Computed values

- orthorhombic ScNiSn in Pnma, r²SCAN geometry, b < a < c setting: DFT (PBEsol) ⟨v_F⟩ 4.36 ×10⁵ m/s